First-principles data

compound & system & method & remark & O K-edge onset energy (σ = 0.25 Mb) [eV] & spectral centroid E$_c$ of the oxygen K-edge absorption in the range 528 to 548 eV [eV] & O K-edge XAS peak position (1st of 3 peaks) [eV] & photon energy of O K-edge absorption peak 2 of 3 [eV] & photon energy at the 3rd of 3 O K-edge absorption maxima [eV] \\
\hline
a-InGaZnO (In:Ga:Zn = 2:1:1) & O atom (neighbours Zn at 1.96 Å (which has 4 O), In at 2.09 Å (6 O), In at 2.10 Å (6 O)), quenched structure 2, no defects, broadening of 1 eV, energy axis shifted so the ZnO peak matches experiment & LAK with a full core hole on r2SCAN geometries & such values missed their lab check; a learned potential made the glass & 531.36 & 538.21 & 533.5 & 537.4 & 547.4 \\